DFT results

- nitrosyl chloride (NOCl) (Pnma, No. 62): HSE06+D3 magnetization M 0.00 Bohr magnetons per atom
- Pb<sub>3</sub>Sb<sub>2</sub>Te<sub>6</sub> (P2/m, No. 10): r²SCAN+rVV10 magnetization M 0.00 Bohr magnetons per atom
- Cu<sub>2</sub>InCrS<sub>4</sub> (Pm, No. 6): r2SCAN magnetization M 0.00 Bohr magnetons per atom
- CaLaCo<sub>4</sub>B<sub>4</sub> (P4/mmm, No. 123): r2SCAN magnetization M 0.00 Bohr magnetons per atom
- zirconium silicon sulfide (ZrSiS) (P4/nmm, No. 129): r2SCAN magnetization M 0.00 Bohr magnetons per atom
- NbMoSe (P4/nmm, No. 129): r²SCAN+D4 magnetization M 0.00 Bohr magnetons per atom
- Ag<sub>3</sub>TiS<sub>4</sub> (P-43m, No. 215): PBEsol magnetization M 0.00 Bohr magnetons per atom
- Y<sub>2</sub>B<sub>2</sub>Cl (P6<sub>3</sub>/mmc, No. 194): r²SCAN+rVV10 magnetization M 0.00 Bohr magnetons per atom
- CeMgNi<sub>4</sub> (F-43m, No. 216): r2SCAN magnetization M 0.00 Bohr magnetons per atom
- NaB<sub>2</sub>N<sub>2</sub> (P2<sub>1</sub>, No. 4): r²SCAN+rVV10 magnetization M 0.00 Bohr magnetons per atom
- Rb3Zn3H2F7 (Pmmm): r²SCAN+rVV10 magnetization M 0.00 Bohr magnetons per atom
- KBiO<sub>2</sub> (C2/c, No. 15): r2SCAN magnetization M 0.00 Bohr magnetons per atom
- HfS2 (I41/amd): r²SCAN+rVV10 magnetization M 0.00 Bohr magnetons per atom
- Mg<sub>2</sub>RuH<sub>6</sub> (P-3, No. 147): r2SCAN magnetization M 0.00 Bohr magnetons per atom
- Se2Br2 (P21/c): r²SCAN+D4 magnetization M 0.00 Bohr magnetons per atom
- Ra3Ir4Ge4 (I-43m): r2SCAN magnetization M 0.00 Bohr magnetons per atom